DFT results

Ca2Rh3Zn [R-3m], (01-12) surface; r2SCAN meta-GGA; WF 3.37 eV